Computed values

compound & case & theory & remark & E(-3/-4) − EV, with EV of Si0.25Ge0.75 [eV] & trap level (-3/-4) below EC of Si0.25Ge0.75 [eV] & Fermi level above the amorphous SiO2 VBM at which charge states -3 and -4 have equal formation energy [eV] & EC − Et (-3/-4, a-SiO2) [eV] \\
\hline
Si-site vacancy close to the SiO2/Si0.25Ge0.75(001) interface with relaxed Si0.25Ge0.75 & 2.4 Å into Si0.25Ge0.75 from interface 1, local environment 2 Ge + 2 Si & DFT-HSE06 & one site in one model; one charge is only metastable; the defect moves or rebonds away from this site; its rebonding leaves an atom further out short of a bond; not converged with the cell's size; this method missed its lab check & 0.90 & -0.07 & 5.26 & 2.22 \\